Computed values

According to PW91, ordered Al0.125In0.125Ga0.75As (space group I-42m, no. 121) (remark: doubtful: it includes the strain energy of another functional's geometry) has an excess enthalpy over a mechanical mixture of P-4m2 InGa3As4 and P-4m2 AlGa3As4 of -0.280 meV/atom.